Calculated properties

SevenNet-l3i5 (machine-learned potential) predicts that Fe2Co3Sb4 in Cm (remark: doubtful: the cell and its end members may not have kept one structure) has an energy relative to the composition-weighted average of Fe<sub>5</sub>Sb<sub>4</sub> and Co<sub>5</sub>Sb<sub>4</sub> in their I4/m forms of -19.07 meV atom⁻¹.

r2SCAN gives a (110)-oriented BaZrF<sub>6</sub> surface in Cmme (12.6 Å thick) a surface energy per unit area of 0.4 J/m².

r2SCAN predicts that FeRh4ZnSnPb in I-4m2 has a formation energy of -0.3 eV atom⁻¹.

r2SCAN gives substitutional zirconium on the tantalum site (Zr<sub>Ta</sub>) (8-fold site) in TaMo in I4/mmm (substituted fraction x = 1/16) a unit-cell parameter a of 4.545 Å, a cell length c of 13.01 Å, an average distance from the dopant site to its 8 nearest neighbors of 2.856 Å and a ΔV/V (per-atom volumes) of 0.682 %.